Simulation summary

| Formula | Space group | Theory | Result |
|---|---|---|---|
| Bi2SiO5 | Cmc21, No. 36 | Meep, on r2SCAN+rVV10 with the gap of HSE06 | extinction ratio of the wire-grid polariser at a wavelength of 193 nm 38.2 dB; transmission of the wire grid at 193 nm 20 % |
| (103)-oriented Mo3Ta surface | Immm, No. 71 | r²SCAN | γ_surf 3.33 J/m² |